compound; symmetry; case; method; result
Al1 Ga2 P3; I-4m2, No. 119; -; MACE-MPA-0 (machine-learned potential); atomic volume 20.8 A^3/atom
IrNiGe2; Pmn21; -; PBE; near-Fermi-level density of states (DOS, window half-width ≈ 0.2 eV) 0.198 states/eV per atom
ScIn7N8; C2/m; -; PBE; "unit-cell parameter a 21.70 Å; lattice parameter b 3.318 Å; c-axis lattice parameter 5.738 Å; mass per unit volume 7.752 g/cc; average nearest-neighbor distance ⟨dNN⟩ 2.330 Å; lattice angle β of the conventional cell 95.19 degrees"
As2 Au1 Cu3; P-4m2, No. 115; -; WC; atomic volume 15.3 A^3/atom
ordered AlP0.5As0.5; R3m, No. 160; -; LDA; lowest ω_opt(Γ) (< 0 if imaginary) 85.97 cm-1
Co2 Ge1 La1 Si1; I4mm, No. 107; -; MACE-MPA-0 (machine-learned potential); lowest ω_opt(Γ) (< 0 if imaginary) 112.9 cm-1
TaNbSb2O10; Pm; +1.5% biaxial strain in the (100) plane; PBEsol; "hole effective mass mh* harmonically averaged over directions 2.085 m_e; average of the two in-plane principal stresses (tension taken as positive) 6.058 GPa"
As3 Ga4 In4 P5; Cm, No. 8; uniaxial [010] strain of -0.8%; HSE06; computed direct gap Eg,dir 1.099 eV
B2 Ga1 N2 Sb1; P3m1, No. 156; -; PBEsol; "mass per unit volume 5.727 g/cc; average nearest-neighbor distance ⟨dNN⟩ 1.814 Å; unit-cell parameter a 3.173 Å; c-axis lattice parameter 8.019 Å; mean bond length between the Sb site and its 4 nearest neighbours 2.201 Å"
GaAsP2Se6; P21; -1% biaxial strain in the (100) plane; PBE0@PBE; computed band gap 1.56 eV
HfZrO4; P-4m2; -; BLYP; formation energy from the elements -3.63 eV atom⁻¹
Co2 Fe1 Mn1; Pmmm, No. 47; cell parameters taken from FeCo2Pt; PBEsol; "near-Fermi-level density of states (DOS, window half-width ≈ 0.2 eV) 1.591 states/eV per atom; mean Fermi speed 2.055 10⁵ m/s; spin polarisation in the vicinity of the Fermi level -6.55 %; largest local spin magnetic moment μ_spin 2.774 μ_B"
Mo2 S6 Ti1; C2/m, No. 12; cell parameters taken from Hf2TiS6; rev-vdW-DF2; "average nearest-neighbor distance ⟨dNN⟩ 2.442 Å; mean bond length between the Mo site and its 6 nearest neighbours 2.501 Å"
As5 Sb1 Se2 Te7; P3m1, No. 156; -; HSEsol; computed band gap 0.20 eV
zinc metasilicate; C2/m, No. 12; uniaxial [010] strain of +2%; PBE; "E_strained − E_unstrained 3.086 meV per atom; applied uniaxial stress (σ > 0 for tension) 5.171 GPa"
NbCrSi; P-62m; +0.8% uniaxial strain along [11-20]; PET-OMat-S (machine-learned potential); atomic volume 14.2 A^3/atom